* gas-phase protolysis CoCp(CO)2 + HCl → CoCl(CO)2 + CpH: r²SCAN-D4//ωB97X-D3(BJ) (remark: the same calculation in ωB97M-V missed its lab check on activation energies; the saddle lies below the separated products) Δ‡H at 298 K (triplet PES, referenced to separated reactants) 87.9 kJ mol⁻¹
* amorphous mixed oxide of indium, gallium and zinc in the atomic proportions 3:1:2, In atom (bonded to 6 O; 2.63 Å from the defect) at interstitial H (charge +1; as a hydroxyl; nearest metals Ga at 2.4 Å, In at 2.6 Å, In at 2.6 Å, Zn at 2.7 Å and In at 2.8 Å): LAK on r²SCAN geometries (remark: such values missed their lab check, which had only other elements; a learned potential made the glass) ¹¹⁵In quadrupolar coupling constant C_Q -136 MHz
* non-crystalline InGaZnO4 carrying 6.9 OH per nm² of surface, Al atom (in AlClHO; bonded to O and Cl, and to 2 O of the surface) of the adsorbed product of the step O-AlMeCl* + H2O → O-AlCl(OH)* + CH4 (earlier: AlMe2Cl monomer binds at O-H and loses Me as CH4), surface coverage 0.86 nm⁻²: PBEsol ΔSCF on r²SCAN+rVV10 geometries (remark: not checked against measurements; one small patch, and a learned potential made the glass; the surface is metastable, as it has a lower form; the product may have lower forms) Al 2p3/2 core-level shift with respect to Al bound to 2 C and Cl in gaseous dimethylaluminum chloride -1.36 eV
* cubic Y2O3 (Ia-3), vacancy of O, charge +1, spin 1/2, about C1 symmetry, nucleus: O with 4 Y at 2.24 to 2.34 Å, 2.31 Å from the atom with the most spin: PBEsol on HSE06 geometries isotropic hyperfine interaction with the oxygen-17 nucleus -6.91 MHz, uniaxial hyperfine constant b of the oxygen-17 nucleus (A∥ = a + 2b) -1.36 MHz, electric quadrupole interaction constant eQV_zz/h of O-17 -0.95 MHz, site spin magnetisation (Voronoi-cell integration) 0.030 electrons
* fourth intermediate in the aqueous cleavage of the Si-N bond of Si(NH2)2(OH)-NHSiH3 (a cluster model of silicon nitride) by HF2⁻ with NH4⁺, 3 further explicit waters, etchant at 1 mol/L, its parts already together, associative path; at this point: adduct: ωB97M-V/SMD//B3LYP-D4 Wiberg bond index of the Si–N bond to the leaving group 0.47, partial charge on the central Si from IAO population analysis 1.85 e, IAO charge q(N) of the leaving atom -0.98 e
* baddeleyite-type hafnium dioxide, Mn on the Hf site (Mn(Hf)), charge -1, spin 2, about C1 symmetry, nucleus: O with 1 Mn at 1.88 Å and 2 Hf at 2.05 to 2.12 Å, 1.88 Å from the atom with the most spin: r²SCAN on HSE06 geometries electric quadrupole interaction constant eQV_zz/h of O-17 -3.31 MHz, site spin magnetisation (Voronoi-cell integration) 0.015 electrons
* Ba2N (dibarium nitride) (R-3m): RPBE + Boltzmann transport with electron-phonon scattering (remark: the same calculation in r2SCAN missed its lab check on Hall coefficients for a constant mean free path; without dispersion, so weakly bound layers or chains may lie too far apart; so anisotropic that a polycrystal's value can lie far from the mean) normal Hall coefficient at 295 K (low field along a, negative for n-type conduction) -40.5 ×10⁻¹⁰ m³/C, low-field ordinary RH (295 K, H ∥ c) -13.1 ×10⁻¹⁰ m³/C, low-field ordinary Hall constant at 295 K, averaged over field directions (positive if hole-like) -31.4 ×10⁻¹⁰ m³/C, phonon-limited Hall mobility at 295 K from direction-averaged transport coefficients 40 cm² V⁻¹ s⁻¹
* F dopant at the O site of amorphous In-Ga-O with cation ratio In:Ga = 1:5, on a host O site, original nearest neighbours Ga (1.87 Å), Ga (1.94 Å) and In (2.16 Å): HSE06 (remark: a learned potential made the glass; not checked against measurements; one site in one model) (+/−) defect level below the bottom of the conduction band 0.14 eV
* gaseous OsI2, name: osmium diiodide: ωB97X-D3(BJ) zero-point energy EZP 0.032 eV
* La/Mo co-substituted Pca2₁ HfO2 (La on 6.25% of cation sites, Mo on 3.12% of cation sites), stress-free, one Hf29La2MoO64 SQS, monodomain, 1 = long axis, 3 = polarization direction with fluorite as the nonpolar reference: LDA (remark: not checked against measurements) piezoelectric coefficient e33 -1.69 C/m², piezoelectric coefficient e31 -1.66 C/m², piezoelectric coefficient e32 -1.44 C/m², piezoelectric coefficient e15 -0.18 C/m², piezoelectric coefficient e24 0.75 C/m²
* monoclinic ZrO2 (P21/c), vacancy of O next to a vacancy of Zr, charge -3, spin 1/2, on the O site with 3 Zr at a mean 2.09 Å, about C1 symmetry, nucleus: O with 4 Zr at 2.11 to 2.30 Å, 2.11 Å from the atom with the most spin: r²SCAN on HSE06 geometries (remark: in a test radical the isotropic part was over 25% off the all-electron value) isotropic hyperfine interaction with the oxygen-17 nucleus -4.79 MHz, uniaxial hyperfine constant b of the oxygen-17 nucleus (A∥ = a + 2b) -1.87 MHz
* amorphous Si2N2O surface terminated with 1.7 NH2, 3.4 OH and 3.4 NH groups per nm², MoCl5 adsorbed on a full inhibitor layer of (dimethylamino)trimethylsilane (bound by SiMe3(NMe2) + H* → SiC3H9* + C2H7N; 2.5 per nm²), in-plane cell area 1.18 nm²: transition-state theory on r²SCAN+rVV10 (remark: not checked against measurements; one patch of a glass that a learned potential made; the slab has a lower form; with estimated vibrations) log10 of the molecular desorption rate constant in s⁻¹ at 250 °C 12.3